DFT results

orthorhombic FeLiCsS2 in Cmme was studied in DFT-LDA, where its largest spin moment on one atom equals 3.233 μB.